Simulation summary

r2SCAN+rVV10 predicts that Cs$_{2}$Zn$_{3}$SiAs$_{4}$ (space group C222) has a volume of 25.1 Å³/atom.
r2SCAN+rVV10 predicts that AcI$_{2}$Br (space group Cmcm) has an energy above hull of 24 meV/atom, a cohesive energy of 4.06 eV/atom, a density of 5.90 g/cm³ and a formation energy with spin-orbit coupling of -1.987 eV/atom.
DFT-r2SCAN predicts that berthierite (FeSb$_{2}$S$_{4}$) (space group Pnma) has a mean Bader charge (Fe) of 1.15 e, a mean Bader charge (Sb) of 1.23 e and a mean Bader charge (S) of -0.90 e.
DFT-r2SCAN predicts that CaPd2Sb2 (space group I4/mmm) has a states at the Fermi level per eV per atom of its element (Ca 3d) of 0.23, a states at the Fermi level per eV per atom of its element (Pd 4d) of 0.26, a states at the Fermi level per eV per atom of its element (Sb 5s) of 0.043 and a states at the Fermi level per eV per atom of its element (Sb 5p) of 0.37.
DFT-r2SCAN gives Ba$_{6}$RhPd$_{2}$Pt (space group R3) a states at the Fermi level of 0.61 per eV per atom.
DFT-r2SCAN gives CuZnGa4 (space group I4/mcm) a formation energy of -0.01 eV/atom.
DFT-r2SCAN gives Ca$_{4}$Rh (space group Pm-3m) a mean Bader charge (Ca) of 0.92 e and a mean Bader charge (Rh) of -3.68 e.
r2SCAN with spin–orbit coupling gives Ag$_{2}$BO$_{2}$F (space group Cmcm) a valence spin splitting of 0.00 meV, a valence spin splitting coefficient α of 0.00 eV Å, a conduction spin splitting of 0.00 meV and a conduction spin splitting coefficient α of 0.00 eV Å.
r2SCAN+rVV10 gives CaZrBi (space group P4/nmm) a volume of 27.5 Å³/atom.
DFT-r2SCAN gives V$_{2}$Cr$_{3}$ (space group I4/mmm) an electrons per atom (filled shells, V 3d) of 3.9, a band centre from the Fermi level (filled shells, V 3d) of -1.57 eV, an electrons per atom (filled shells, Cr 3d) of 5.2 and a band centre from the Fermi level (filled shells, Cr 3d) of -1.75 eV.
DFT-r2SCAN gives IrZn$_{6}$ (space group Cmmm) a plasma frequency of 5.27 eV, a rms Fermi velocity of 7.33 ×10⁵ m/s, a resistivity times mean free path of 14.0 ×10⁻¹⁶ Ω m², a lowest plasma frequency of 4.32 eV, a highest plasma frequency of 6.05 eV and a resistivity times mean free path along best axis of 11.4 ×10⁻¹⁶ Ω m².
DFT-r2SCAN gives AgRuVO$_{6}$ (space group C2/c) a mean Bader charge (Ag) of 1.13 e, a mean Bader charge (Ru) of 2.15 e, a mean Bader charge (V) of 2.33 e and a mean Bader charge (O) of -0.94 e.
DFT-r2SCAN gives MgHf$_{2}$Ti (space group P4/mmm) a reflectance (450 nm) of 58 %, a reflectance (550 nm) of 61 %, a reflectance (633 nm) of 60 % and a reflectance (650 nm) of 62 %.
DFT-r2SCAN gives HfTi$_{2}$Ag (space group P4/mmm) a permittivity at 633 nm (ε1) of -8.5 and a permittivity at 633 nm (ε2) of 25.
DFT-r2SCAN gives Co2NiPtAl4 (space group R-3m) an absorption of a small sphere in water (400 to 700 nm) of 16 μm²/μm³ and an absorption of a small sphere in water (700 to 1350 nm) of 11 μm²/μm³.
DFT-HSE06 gives NaMg$_{2}$TcN$_{4}$ (space group Pmn2$_{1}$) a computed band gap of 3.08 eV.
DFT-r2SCAN gives Ca$_{3}$HfRh$_{4}$ (space group P4/mmm) a nearest neighbours (Hf–Rh) of 2.76 Å and a nearest neighbours (Ca–Rh) of 2.90 Å.
DFT-r2SCAN predicts that YPd$_{3}$Cu$_{2}$ (space group P6/mmm) has an electrons per atom (filled shells, Y 4d) of 1.8, a band centre from the Fermi level (filled shells, Y 4d) of -2.80 eV, an electrons per atom (filled shells, Pd 4d) of 9.4, a band centre from the Fermi level (filled shells, Pd 4d) of -3.01 eV, an electrons per atom (filled shells, Cu 3d) of 9.7 and a band centre from the Fermi level (filled shells, Cu 3d) of -2.72 eV.
DFT-r2SCAN predicts that In$_{3}$GaO$_{6}$ (space group R-3) has an electrons per atom (filled shells, In 5s) of 0.5, a band centre from the valence band top (filled shells, In 5s) of -4.49 eV, an electrons per atom (filled shells, In 5p) of 0.7, a band centre from the valence band top (filled shells, In 5p) of -2.77 eV, an electrons per atom (filled shells, Ga 4s) of 0.5 and a band centre from the valence band top (filled shells, Ga 4s) of -5.35 eV.
r2SCAN+rVV10 predicts that SrAg$_{2}$InSe$_{4}$ (space group I-42m) has a shear modulus of 19.7 GPa, a Young's modulus of 52.2 GPa, a Poisson ratio of 0.33, a density of 5.97 g/cm³, a hydrostatic bulk modulus of 46.6 GPa and a universal anisotropy index of 0.82.
r2SCAN+rVV10 gives Sr$_{6}$Bi$_{2}$SbP (space group P2$_{1}$/c) an electron mass (at 14° from the normal to the bc plane) of 0.18 m_e and an electron mass (across that direction) of 0.16 m_e.
DFT-r2SCAN predicts that SrAg$_{2}$In$_{5}$ (space group Immm) (remark: metallic, and in good metals electrons carry most of the heat) has a bulk over shear modulus of 2.32, a longitudinal sound speed of 3.36 km/s, a transverse sound speed of 1.76 km/s, a mean sound speed of 1.97 km/s, a Debye temperature of 200 K and a minimum lattice thermal conductivity of 0.45 W/(m K).
r2SCAN with spin–orbit coupling gives CdPtF$_{6}$ (space group R-3) a valence spin splitting of 0.00 meV, a valence spin splitting coefficient α of 0.00 eV Å, a conduction spin splitting of 0.00 meV and a conduction spin splitting coefficient α of 0.00 eV Å.
r2SCAN+rVV10 gives ZnIn3AsSe4 (space group P1) a bulk modulus of 37 GPa.
DFT-r2SCAN gives Sc$_{2}$Mg$_{2}$C (space group R-3m) (remark: metallic, and in good metals electrons carry most of the heat) a bulk over shear modulus of 1.68, a longitudinal sound speed of 6.55 km/s, a transverse sound speed of 3.77 km/s, a mean sound speed of 4.19 km/s, a Debye temperature of 459 K and a minimum lattice thermal conductivity of 1.1 W/(m K).
DFT-r2SCAN gives La$_{3}$Pt$_{2}$Ga$_{4}$ (space group C2/m) a states at the Fermi level per eV per atom of its element (La 5d) of 0.83, a states at the Fermi level per eV per atom of its element (La 4f) of 0.093, a states at the Fermi level per eV per atom of its element (Pt 5d) of 0.23, a states at the Fermi level per eV per atom of its element (Ga 4s) of 0.041 and a states at the Fermi level per eV per atom of its element (Ga 4p) of 0.53.
DFT-r2SCAN gives Ca$_{2}$TiO(PO$_{4}$)$_{2}$ (space group Cc) a mean Bader basin volume (Ca) of 12.1 Å³, a mean Bader basin volume (Ti) of 6.8 Å³, a mean Bader basin volume (P) of 2.7 Å³ and a mean Bader basin volume (O) of 13.7 Å³.
r2SCAN+U predicts that CsK2Fe3(P2O7)2Cl (space group P-1) has a quadrupole coupling size (K) of 2.44 MHz, a highest NQR line (K) of 1.37 MHz, a field gradient Vzz (Cl) of 7.75 ×10²¹ V/m², a field gradient's asymmetry (Cl) of 0.20, a quadrupole coupling size (Cl) of 15.3 MHz and a highest NQR line (Cl) of 7.70 MHz.
r2SCAN+rVV10 gives Cs$_{2}$Cd$_{3}$Cl$_{8}$ (space group C2/m) an electrons per atom (filled shells, Cs 5p) of 6.0, a band centre from the valence band top (filled shells, Cs 5p) of -6.03 eV, an electrons per atom (filled shells, Cd 4d) of 10, a band centre from the valence band top (filled shells, Cd 4d) of -6.32 eV, an electrons per atom (filled shells, Cl 3p) of 5.7 and a band centre from the valence band top (filled shells, Cl 3p) of -1.15 eV.
r2SCAN shifted to the HSE06 gap gives NaFeHfS$_{3}$ (space group P-1) a computed onset above band gap of 0.18 eV, an onset of direct absorption at 10 per μm of 1.55 eV, a direct absorption at 589 nm of 12 per μm and an efficiency of an ideal solar cell 0.5 μm thick by direct absorption of 23.8 %.
DFT-r2SCAN predicts that Sc$_{3}$Pd$_{2}$In (space group P4/mmm) has a wavelength (dip in reflectance) of 440 nm and a reflectance (dip in reflectance) of 31 %.
r2SCAN+rVV10 gives CsTlPbBi2 (space group I-4m2) a band centre from the Fermi level (filled shells, Pb 6s) of -8.43 eV, an electrons per atom (filled shells, Pb 6p) of 2.1, a band centre from the Fermi level (filled shells, Pb 6p) of -2.72 eV, an electrons per atom (filled shells, Bi 6s) of 1.8, a band centre from the Fermi level (filled shells, Bi 6s) of -10.86 eV and an electrons per atom (filled shells, Bi 6p) of 3.4.